Compound, Space group, Case, Functional, Result
InGaNSb, "Pmn21, orthorhombic", -, HISS, D(E) averaged from about 0.2 eV below to about 0.2 eV above EF 0.080 states/eV per atom
Sc2PBi, "P63/mmc, hexagonal", at 1 GPa, HISS, D(E) averaged from about 0.2 eV below to about 0.2 eV above EF 0.189 states/eV per atom
WPt3, "Pm-3m, cubic", -, r²SCAN, D(E) averaged from about 0.2 eV below to about 0.2 eV above EF 1.530 states/eV per atom; average Fermi velocity 2.935 10⁵ m/s
ScB4N5, "I-4m2, tetragonal", on the lattice of AlB4N5, SG4, D(E) averaged from about 0.2 eV below to about 0.2 eV above EF 0.106 states/eV per atom
Y2ZnFe3, "R-3m, rhombohedral", -, rVV10, D(E) averaged from about 0.2 eV below to about 0.2 eV above EF 1.034 states/eV per atom; spin polarization near the Fermi level -40.95 %; largest on-site spin moment 1.742 μ_B
ScPdCuGe2, "I-4m2, tetragonal", -, LDA, D(E) averaged from about 0.2 eV below to about 0.2 eV above EF 0.356 states/eV per atom
Nb7Au, "P4/mmm, tetragonal", at 16 GPa, optB88-vdW, D(E) averaged from about 0.2 eV below to about 0.2 eV above EF 0.855 states/eV per atom
Nb3Pd, "Pm-3n, cubic", -, PBEsol+SOC, D(E) averaged from about 0.2 eV below to about 0.2 eV above EF 1.204 states/eV per atom